DFT results

We ran PBEsol on Si-doped polar orthorhombic ZrO2 (Pca2₁) with Si on 6.25% of cation sites (epitaxially strained to the (001) plane of the polar phase at -1% biaxial strain, in its own lowest-energy orientation, single Zr30Si2O64 SQS) (remark: not checked against measurements) and found that its energy relative to the polar o-phase (Pca2_1) film is 0.0 meV per formula unit.

When the reaction [C6H5N]H* + Hf(OtBu)4 → [C6H5N]Hf(OtBu)3* + tBuOH (Hf(OtBu)4 = tetrakis(tert-butoxo)hafnium) at a full inhibitor layer of aniline (bound by aniline + OH* → C6H6N* + H2O; 4.2 per nm²) on amorphous HfO2 with 6.7 OH per nm² (1.19 nm² cell, gas at 10 Pa) is calculated with transition-state theory on ωB97M-V//r²SCAN+rVV10 (remark: not checked against measurements; crowded by its periodic images; from a constrained structure, not a true saddle; one patch of a glass that a learned potential made; the products lie above the transition state; with estimated vibrations), the base-10 logarithm of the unimolecular rate constant from the adsorbed state in s⁻¹ at 250 °C is -15.8.

We ran LAK on r²SCAN geometries on an O atom (bonded to 1 In, 1 Ga and 1 Zn; 2.77 Å from the defect) at an O vacancy holding one H (charge -1; as H on metal; the missing O was bonded to 2 Ga and 1 Zn; nearest metals Ga at 1.9 Å, Zn at 2.1 Å, Ga at 2.7 Å, Ga at 3.1 Å and Zn at 3.4 Å) in am-InGaZnO4 (remark: such values missed their lab check; a learned potential made the glass; it may ionize in a larger cell; metals trap two of the electrons, and in HSE06 such forms are almost never as stable as charge +1) and found that its C_Q(¹⁷O) is 3.91 MHz.

When 3R-stacked bilayer WS2 (AbA BcB) (sites labeled bottom to top, uppercase for anions and lowercase for cations) is calculated with HSE06 on r²SCAN+rVV10 geometries (remark: not checked against measurements), the valence band edge E_v at the zone centre relative to the vacuum above the top surface is -5.764 eV, the layer 1 contribution to the VBM (layers counted from the bottom) is 47 %, the layer 2 contribution to the VBM (layers counted from the bottom) is 53 %, the E_CBM at K w.r.t. the vacuum above the top surface is -3.852 eV, the projected weight of the lowest-energy conduction band state on layer 1 from the bottom is 100 % and the projected weight of the lowest-energy conduction band state on layer 2 from the bottom is 0.00 %.

We ran r²SCAN+rVV10 on the removal of one surface atom as H2O(g) on hydroxylated bixbyite In2O3(111), with 3.4 bridging OH per nm², after adsorbing 3.4 HF per nm² (1.78 nm² cell) (remark: not checked against measurements; a rebuilt layer, which a real surface needn't reach; an upper bound) and found that its energy cost of removal at the easiest site found, with any ligands abstracted from the surface is 1.48 eV.

When tetragonal (P42/nmc) Hf0.5Zr0.5O2 with Ga on 6.25% of the cation sites and F on 3.12% of the anion sites (stress-free, one quasi-random Hf15Zr15Ga2O62F2 cell) is calculated with PBEsol (remark: the same calculation in r2SCAN+rVV10 missed its lab check; the tetragonal cell is distorted, and is tetragonal only on average; the cell is held, and may deform if free; the atoms moved further after the cell was relaxed, which leaves some stress), the tr(ε^S)/3 (static, relative) is 37.4, the smallest principal component of the clamped static dielectric tensor is 19.8, the intermediate principal component of the static permittivity tensor (clamped) is 40.3 and the largest principal static dielectric constant at fixed strain is 52.0.

We ran r²SCAN on an O atom (bonded to 2 Ga and 1 Zn; 3.90 Å from the defect) at an O vacancy holding one H (charge +1; as H on metal; the missing O was bonded to 2 In and 2 Zn; nearest metals In at 2.1 Å, In at 2.3 Å, Zn at 2.5 Å, Zn at 3.1 Å and In at 3.7 Å) in amorphous In-Ga-Zn oxide (In:Ga:Zn = 2:1:2) (remark: not checked against measurements; a learned potential made the glass; without the cell's charged background, about 0.2 eV higher per unit of positive charge; with the core hole its sign may differ) and found that its initial-state contribution to the O 1s binding energy shift from the average over O atoms in the defect-free film is -0.42 eV and its O 1s binding energy shift in the initial-state approximation, relative to the same atom without the defect is -0.11 eV.

We ran PBEsol on r²SCAN+rVV10 geometries on SrTiO3 (perovskite, 4 f.u. cell, 1 Hf in place of Ti) ((110) layer biaxially strained by 0%, P1 space group, pseudocubic a axis no longer than b) (remark: not checked against measurements; for one orientation of the dopants) and found that its avg. Ti Born effective charge (BEC, aa component) is 6.58 e, its mean Born charge of titanium in the b direction is 6.58 e, its ⟨Z*_cc⟩ of Ti is 6.48 e, its avg. O Born effective charge (BEC, aa component) is -3.02 e, its mean Born charge of oxygen in the b direction is -3.02 e and its ⟨Z*_cc⟩ of O is -3.02 e.

When IrLaP (space group I41md, no. 109) (at the r2SCAN equilibrium geometry) is calculated with LAK + Boltzmann transport with a constant relaxation time (remark: the same calculation in r2SCAN missed its lab check on Hall coefficients for a constant mean free path; a component's sign depends on the scattering that is assumed), the low-field ordinary Hall constant at 295 K for a field applied along the a direction (positive if hole-like) is 1.10 ×10⁻¹⁰ m³/C, the initial slope dρ_H/dB of the ordinary Hall resistivity at 295 K for B ∥ c (negative if electron-like) is -0.708 ×10⁻¹⁰ m³/C and the direction-averaged ordinary low-field Hall coefficient R_H at 295 K (negative for electrons) is 0.500 ×10⁻¹⁰ m³/C.

When the reaction Si-O + H2O → Si-OH + H-O of one molecule with one Si-O bond in organosilicate glass (SiCOH) with two methyl groups to three Si (modelled as Si27C18O45H54) (at one 1.63 Å bond picked as typical, with the attacked Si bonded to 3 O and 1 C, and the leaving O to 2 Si at an angle of 145° to the bond) is calculated with r²SCAN+rVV10 (remark: not checked against measurements; the glass is a bond-switching model), the ΔE(free molecule + empty glass → pre-reaction complex) is -0.50 eV.

We ran RPBE on r²SCAN+rVV10 geometries on an orthorhombic (Pca2_1) Hf0.5Zr0.5O2(111) ferroelectric capacitor with Ru(0001) electrodes at zero bias (6 cation planes thick, ordered alloy, hcp Ru strained to fit the film, abrupt single-domain model, polarization counted from cubic fluorite, with 1 O added for each outermost cation at its top interface, polarized toward the top interface) (remark: not checked against measurements) and found that its electric field across the film thickness (negative when opposing the polarisation) is 4.7 MV/cm.

We ran optB88-vdW//r²SCAN+rVV10 on the reaction Mo(cht)(CO)3 → Mo(cht)(CO)2* + CO* (Mo(cht)(CO)3 = tricarbonyl(cycloheptatriene)molybdenum) on clean TiN (100) facet (1.16 nm² supercell) (remark: r2SCAN+rVV10 missed its lab check on barriers; the adsorbed molecule has a nearly broken bond) and found that its reaction barrier from the adsorbed state is 1.25 eV.